Relaxed structures from a DFT study of C at the coincidence interface of Ir(111) with bcc Ta(110)

They can include metastable forms and reference structures, such as a clean host or a free molecule. Learned potentials proposed many of the starting structures, and made any amorphous part.

A periodic cell (CIr72Ta40), relaxed in r2SCAN with the first 22 atoms held:
113
Lattice="-4.078 7.0634 0 -6.7967 -7.0634 0 -0.947 -0.6161 22.7645" pbc="T T T"
Ta -8.378 -6.227 19.543
Ta -6.576 -2.019 19.515
Ta -7.019 0.836 19.543
Ta -5.216 5.044 19.515
Ta -5.884 -4.932 19.557
Ta -8.95 -3.5 19.553
Ta -9.434 -0.747 19.55
Ta -3.997 -0.747 19.55
Ta -4.524 2.131 19.557
Ta -7.591 3.563 19.553
Ir -7.077 -4.745 21.827
Ir -8.327 -2.372 21.829
Ir -5.56 -2.445 21.777
Ir -2.89 -2.372 21.829
Ir -2.92 2.25 21.818
Ir -8.357 2.25 21.818
Ir -5.717 2.318 21.827
Ir -4.201 4.618 21.777
Ir -7.022 -0.145 21.869
Ir -1.585 -0.145 21.869
Ir -9.772 0.006 21.919
Ir -4.335 0.006 21.919
Ir -7.438 -4.966 1.335
Ir -8.763 -2.612 1.33
Ir -6.057 -2.58 1.305
Ir -3.325 -2.611 1.333
Ir -10.142 -0.255 1.329
Ir -4.703 -0.255 1.334
Ir -7.456 -0.216 1.346
Ir -2.018 -0.217 1.35
Ir -6.077 2.099 1.337
Ir -8.812 2.15 1.349
Ir -4.698 4.484 1.309
Ir -3.374 2.152 1.354
Ir -6.079 -5.736 3.539
Ir -7.425 -3.378 3.539
Ir -4.713 -3.365 3.538
Ir -8.795 -1.029 3.529
Ir -6.081 -1.026 3.533
Ir -3.356 -1.028 3.543
Ir -7.444 1.332 3.545
Ir -4.718 1.328 3.542
Ir -2.001 1.335 3.542
Ir -6.063 3.684 3.54
Ir -3.35 3.699 3.548
Ir -4.714 6.043 3.54
Ir -6.071 -4.169 5.745
Ir -4.719 -1.803 5.738
Ir -1.991 -1.81 5.75
Ir -8.804 0.53 5.745
Ir -6.089 0.546 5.745
Ir -7.431 2.902 5.745
Ir -4.708 2.894 5.747
Ir -8.79 -4.164 5.757
Ir -10.156 -1.807 5.758
Ir -7.439 -1.812 5.751
Ir -3.358 0.533 5.751
Ir -0.652 0.546 5.76
Ir -6.067 -2.608 7.922
Ir -3.377 -2.566 7.933
Ir -4.75 -0.23 7.946
Ir -8.776 2.074 7.937
Ir -6.073 2.119 7.941
Ir -3.331 2.081 7.947
Ir -7.425 -4.931 7.974
Ir -8.812 -2.588 7.979
Ir -7.463 -0.255 7.971
Ir -2.008 -0.253 7.99
Ir -10.182 -0.22 7.964
Ir -4.696 4.449 7.951
Ir -4.703 -3.426 10.067
Ir -6.09 3.729 10.098
Ir -7.419 -3.298 10.219
Ir -6.119 -1.05 10.205
Ir -8.897 -1.02 10.241
Ir -4.719 1.34 10.215
Ir -1.922 1.298 10.239
Ir -3.353 3.6 10.194
Ir -6.076 -5.697 10.288
Ir -3.438 -1.002 10.27
Ir -7.376 1.297 10.252
Ir -4.776 5.972 10.286
Ta -5.278 -2.607 12.437
Ta -5.738 2.731 12.446
Ta -7.487 -4.27 12.546
Ta -2.463 -1.564 12.525
Ta -10.93 0.093 12.524
Ta -5.494 0.065 12.53
Ta -3.082 1.431 12.519
Ta -8.507 1.692 12.504
Ta -7.917 -1.313 12.551
Ta -3.55 4.43 12.554
C -7.546 3.608 12.865
Ta -5.956 -4.877 14.912
Ta -8.916 -3.47 14.899
Ta -6.505 -2.04 14.927
Ta -4.014 -0.658 14.914
Ta -9.454 -0.625 14.903
Ta -7.006 0.776 14.915
Ta -1.576 0.752 14.893
Ta -4.513 2.146 14.932
Ta -7.548 3.588 14.95
Ta -5.066 4.99 14.921
Ta -7.415 -4.181 17.211
Ta -5.017 -2.759 17.228
Ta -2.541 -1.37 17.201
Ta -7.986 -1.344 17.203
Ta -5.514 0.048 17.236
Ta -10.953 0.051 17.224
Ta -8.513 1.484 17.212
Ta -3.066 1.458 17.209
Ta -6.031 2.856 17.244
Ta -3.631 4.283 17.201

A slab (CIr72Ta40), relaxed in r2SCAN with the first 22 atoms held:
113
Lattice="-4.078 7.0634 0 -6.7967 -7.0634 0 0 0 33.3" pbc="T T F"
Ta -5.884 -4.932 13.444
Ta -3.513 -3.5 13.44
Ta -6.576 -2.019 13.402
Ta -9.434 -0.747 13.437
Ta -3.997 -0.747 13.437
Ta -7.019 0.836 13.43
Ta -1.581 0.836 13.43
Ta -4.524 2.131 13.444
Ta -2.153 3.563 13.44
Ta -5.216 5.044 13.402
Ir -7.077 -4.745 15.714
Ir -8.327 -2.372 15.716
Ir -5.56 -2.445 15.664
Ir -2.89 -2.372 15.716
Ir -2.92 2.25 15.705
Ir -8.357 2.25 15.705
Ir -5.717 2.318 15.714
Ir -4.201 4.618 15.664
Ir -7.022 -0.145 15.756
Ir -1.585 -0.145 15.756
Ir -9.772 0.006 15.806
Ir -4.335 0.006 15.806
C -3.496 -3.489 6.173
Ta -5.341 -2.637 6.428
Ta -0.097 0.042 6.445
Ta -5.728 2.723 6.432
Ta -7.524 -4.25 6.488
Ta -2.584 -1.509 6.508
Ta -8.034 -1.326 6.474
Ta -5.533 0.044 6.476
Ta -3.033 1.411 6.476
Ta -8.485 1.593 6.51
Ta -3.541 4.333 6.485
Ta -5.964 -4.873 8.746
Ta -3.496 -3.489 8.66
Ta -4.049 -0.685 8.749
Ta -9.489 -0.629 8.735
Ta -1.576 0.715 8.738
Ta -5.103 4.957 8.743
Ta -6.558 -2.038 8.823
Ta -7.015 0.772 8.752
Ta -4.508 2.122 8.826
Ta -2.136 3.573 8.784
Ta -7.411 -4.196 11.091
Ta -4.996 -2.781 11.066
Ta -8 -1.354 11.085
Ta -2.556 -1.39 11.061
Ta -5.527 0.04 11.108
Ta -0.089 0.04 11.102
Ta -3.074 1.448 11.093
Ta -8.518 1.483 11.07
Ta -6.066 2.866 11.081
Ta -3.651 4.281 11.075
Ir -5.675 -5.525 18.011
Ir -7 -3.191 17.967
Ir -4.269 -3.22 17.991
Ir -5.647 -0.862 17.995
Ir -8.398 -0.828 18.01
Ir -2.961 -0.829 18.01
Ir -7.021 1.487 17.994
Ir -4.316 1.539 18.012
Ir -1.584 1.487 17.994
Ir -2.909 3.843 17.992
Ir -5.641 3.872 17.967
Ir -4.288 6.201 17.995
Ir -7.017 -6.34 20.205
Ir -8.363 -3.984 20.204
Ir -5.649 -3.973 20.206
Ir -9.733 -1.637 20.206
Ir -7.016 -1.631 20.208
Ir -4.295 -1.637 20.206
Ir -1.578 -1.63 20.208
Ir -8.379 0.728 20.206
Ir -5.658 0.723 20.205
Ir -2.942 0.727 20.206
Ir -7.003 3.08 20.204
Ir -4.29 3.09 20.206
Ir -7.013 -4.767 22.427
Ir -8.371 -2.414 22.435
Ir -5.651 -2.414 22.432
Ir -2.934 -2.414 22.435
Ir -9.73 -0.059 22.431
Ir -7.011 -0.058 22.433
Ir -4.292 -0.059 22.431
Ir -1.574 -0.058 22.433
Ir -8.369 2.295 22.431
Ir -5.654 2.296 22.427
Ir -2.932 2.295 22.431
Ir -4.292 4.649 22.432
Ir -5.652 -5.552 24.639
Ir -7.011 -3.199 24.64
Ir -4.292 -3.198 24.642
Ir -8.372 -0.844 24.64
Ir -5.652 -0.844 24.641
Ir -2.935 -0.844 24.641
Ir -7.011 1.51 24.638
Ir -4.293 1.511 24.639
Ir -1.574 1.51 24.639
Ir -5.651 3.865 24.64
Ir -2.932 3.865 24.642
Ir -4.293 6.219 24.641
Ir -7.013 -6.334 26.811
Ir -8.372 -3.983 26.812
Ir -5.654 -3.982 26.811
Ir -9.732 -1.626 26.811
Ir -7.013 -1.628 26.811
Ir -4.295 -1.626 26.811
Ir -1.576 -1.628 26.811
Ir -8.37 0.726 26.811
Ir -5.654 0.729 26.811
Ir -2.933 0.726 26.811
Ir -7.013 3.08 26.812
Ir -4.294 3.081 26.811

A slab (CIr72Ta40), relaxed in r2SCAN with the first 22 atoms held:
113
Lattice="-4.078 7.0634 0 -6.7967 -7.0634 0 0 0 33.3" pbc="T T F"
Ta -5.884 -4.932 13.444
Ta -3.513 -3.5 13.44
Ta -6.576 -2.019 13.402
Ta -9.434 -0.747 13.437
Ta -3.997 -0.747 13.437
Ta -7.019 0.836 13.43
Ta -1.581 0.836 13.43
Ta -4.524 2.131 13.444
Ta -2.153 3.563 13.44
Ta -5.216 5.044 13.402
Ir -7.077 -4.745 15.714
Ir -8.327 -2.372 15.716
Ir -5.56 -2.445 15.664
Ir -2.89 -2.372 15.716
Ir -2.92 2.25 15.705
Ir -8.357 2.25 15.705
Ir -5.717 2.318 15.714
Ir -4.201 4.618 15.664
Ir -7.022 -0.145 15.756
Ir -1.585 -0.145 15.756
Ir -9.772 0.006 15.806
Ir -4.335 0.006 15.806
Ta -7.439 -4.192 6.504
Ta -4.983 -2.78 6.502
Ta -7.979 -1.366 6.506
Ta -2.541 -1.367 6.506
Ta -5.534 0.045 6.504
Ta -0.096 0.045 6.504
Ta -8.525 1.455 6.51
Ta -3.087 1.455 6.51
Ta -6.079 2.871 6.504
Ta -3.623 4.283 6.501
Ta -3.494 -3.487 8.745
Ta -2.135 3.576 8.745
Ta -5.938 -4.899 8.756
Ta -6.486 -2.075 8.753
Ta -9.477 -0.66 8.752
Ta -4.04 -0.66 8.752
Ta -7.023 0.752 8.756
Ta -1.586 0.752 8.756
Ta -4.579 2.164 8.756
Ta -5.126 4.988 8.752
Ta -7.417 -4.2 11.082
Ta -5.003 -2.776 11.066
Ta -7.987 -1.364 11.079
Ta -2.549 -1.364 11.079
Ta -5.526 0.041 11.103
Ta -0.089 0.041 11.103
Ta -8.524 1.462 11.088
Ta -3.086 1.462 11.088
Ta -6.057 2.864 11.082
Ta -3.644 4.287 11.066
Ir -5.674 -5.525 18.011
Ir -6.998 -3.19 17.964
Ir -4.27 -3.221 17.987
Ir -5.646 -0.859 17.998
Ir -8.398 -0.828 18.009
Ir -2.961 -0.826 18.012
Ir -7.018 1.488 17.995
Ir -4.316 1.538 18.012
Ir -1.584 1.488 17.995
Ir -2.908 3.843 17.989
Ir -5.641 3.87 17.971
Ir -4.287 6.201 17.993
Ir -7.015 -6.341 20.203
Ir -8.36 -3.982 20.203
Ir -5.648 -3.973 20.205
Ir -9.732 -1.636 20.205
Ir -7.015 -1.632 20.207
Ir -4.295 -1.638 20.204
Ir -1.576 -1.631 20.205
Ir -8.382 0.727 20.206
Ir -5.657 0.722 20.211
Ir -2.937 0.727 20.208
Ir -7.004 3.082 20.204
Ir -4.287 3.094 20.206
Ir -7.013 -4.765 22.426
Ir -8.369 -2.418 22.433
Ir -5.65 -2.414 22.435
Ir -2.935 -2.415 22.431
Ir -9.723 -0.056 22.428
Ir -7.008 -0.059 22.431
Ir -4.294 -0.059 22.434
Ir -1.577 -0.054 22.43
Ir -8.364 2.299 22.428
Ir -5.654 2.291 22.434
Ir -2.93 2.294 22.425
Ir -4.291 4.641 22.431
Ir -5.656 -5.564 24.643
Ir -7.014 -3.201 24.637
Ir -4.289 -3.197 24.636
Ir -8.387 -0.845 24.643
Ir -5.653 -0.85 24.641
Ir -2.915 -0.844 24.642
Ir -7.013 1.51 24.633
Ir -4.288 1.511 24.626
Ir -1.567 1.498 24.646
Ir -5.641 3.881 24.645
Ir -2.938 3.876 24.649
Ir -4.29 6.22 24.604
Ir -8.375 -3.988 26.826
Ir -5.644 -3.975 26.814
Ir -7.005 -1.626 26.813
Ir -4.301 -1.631 26.812
Ir -5.654 0.72 26.806
Ir -2.979 0.75 26.801
Ir -8.32 0.752 26.799
Ir -4.298 3.023 26.8
Ir -7.022 3.077 26.814
Ir -7.006 -6.256 26.882
Ir -9.661 -1.665 26.883
Ir -1.645 -1.668 26.883
C -4.295 6.221 27.883
